Calculated properties

chalcopyrite magnesium silicon nitride by SevenNet-0+D3(BJ) (machine-learned potential) -> energy per atom referenced to the Pna21 structure 29.90 meV/atom
ZnGeN2 [P21/c] by PET-MAD-S 1.6 (machine-learned potential) -> energy per atom referenced to the Pna21 structure 83.63 meV/atom
α-quartz SiO2 [P3221] by non-SCC DFTB (tight binding) -> energy per atom referenced to the Pna21 structure -1.75 meV/atom